Formula, Functional, Computed energy gap [eV], experiment
epsilon-GaTe, GLLB-SC, 0.7, "GaTe (layered, C2/m): band gap = 1.8 eV (0 K)"